First-principles data

[r2SCAN+rVV10] uncovered (110) face of molybdenum, band of the bend of CH bonded to two C and two Mo (mixed with the C-C stretch of CH bonded to two C and two Mo; the 3rd highest in wavenumber of 7 such; 2 modes per cell) at the reacting site after the step RuCp2 → Ru(C5H5)* + C5H5*, cell area 1.1 nm² (remark: the product may have lower forms): share of the assigned vibration in the band = 67 %